DFT results

Crystal, Space group, System, Functional, Remark, Surface energy γ [J m⁻²]
(110) Ag1 Ga2 Sc8 surface, "C2/m, no. 12", 8.9 Å thick film, PET-OMAD-S (machine-learned potential), -, 1.3
(10-10) Mn2 O6 Ti1 surface, "P-31m, no. 162", 4.1 Å thick film, PBEsol+U, not the ground state; doubtful: it includes the strain energy of another functional's geometry, 2.4
(10-10) Pt1 Sc3 Si2 Zn3 surface, "P-62m, no. 189", 22.5 Å thick film, GAM, doubtful: it includes the strain energy of another functional's geometry, 1.7
CoCuAl3, R3m, "(11-20) surface, 6.8 Å film", r²SCAN, doubtful, 1.3